Calculated properties

Task: estimate the r2SCAN result for monoclinic TlV3O8 (No. 11).
Answer: r2SCAN gap without the coupling 1.98 eV

Task: estimate the r2SCAN result for tetragonal HgCdTe2 (No. 115).
Answer: r2SCAN gap without the coupling 0.34 eV